Computed values

According to DFT-PBEsol, MnCrAlB$_{2}$ (C2/m, monoclinic) has a bulk elastic modulus of 247 GPa.
At the DFT-PBEsol level, Zn$_{5}$MgS$_{6}$ (C2/m, monoclinic) shows a bulk elastic modulus of 83 GPa.
At the DFT-PBEsol level, CdSiSb2 (I-42d) shows a bulk elastic modulus of 51 GPa.
According to rev-vdW-DF2, SrGe$_{2}$Te$_{3}$ (P-3m1, trigonal) has a bulk elastic modulus of 45 GPa.
At the PET-OMat-S (machine-learned potential) level, Ni$_{5}$GeSn (P4/mmm, tetragonal) shows a bulk elastic modulus of 150 GPa.
According to rVV10, Ge$_{2}$BiSbSe$_{5}$ (R3m, rhombohedral) has a bulk elastic modulus of 36 GPa.
According to DFT-PBEsol, TiW$_{3}$B$_{4}$ (Pmm2, orthorhombic) has a bulk elastic modulus of 327 GPa.
According to PET-OMat-S (machine-learned potential), ordered PbS$_{0.4}$Te$_{0.6}$ (C2/m, monoclinic) has a bulk elastic modulus of 40 GPa.
At the DFT-PBEsol level, La$_{3}$As$_{2}$S (P-3m1, trigonal) shows a bulk elastic modulus of 76 GPa.
According to DFT-PBEsol, CsKLi2Te2 (P4mm) has a bulk elastic modulus of 17 GPa.
According to DFT-r2SCAN, TiAg$_{2}$ (P4/nmm, tetragonal) has a bulk elastic modulus of 109 GPa.
According to DFT-PBEsol, Ca2NF (Fd-3m) has a bulk elastic modulus of 75 GPa.